Computed values

According to transition-state theory on optB88-vdW//r2SCAN+rVV10 (no better than guessing on published processes), the initial uptake of (cyclopentadienyl)tris(dimethylamido)hafnium with no inhibitor on Si(110) bearing one H per top Si atom, paired against amorphous SiO2 with an OH coverage of 4.1 nm⁻² (precursor partial pressure 10 Pa) (remark: r2SCAN+rVV10 missed its lab check on sticking probabilities; first steps on ideal surfaces, not a film's selectivity; one patch of a glass that a learned potential made; the slab has a lower form; this approach missed its lab check on selectivity; uptake on H-terminated Si(110) may be too high) has a log10 rate ratio of uptake, H-terminated Si(110) versus SiO2, at 150 °C of -6.5, a log10 rate ratio of uptake, H-terminated Si(110) versus SiO2, at 250 °C of -6.6 and a log10 rate ratio of uptake, H-terminated Si(110) versus SiO2, at 350 °C of -6.5.